DD-r²SCAN run on monoclinic HfO2 (No. 14), Nb_{Hf}–Ca_{Hf}, in its lowest form at each charge (remark: the supercell may bias an open shell's anisotropy; not checked against measurements) finished: strain derivative of the defect formation energy, dE_f/dε, for biaxial tension in the (001) plane, q = -2, EF at the VBM = -189 meV/%, dE_f/dε (uniaxial stress ∥ [100], tensile ε > 0, q = -2, EF = E_VBM) = -134 meV/%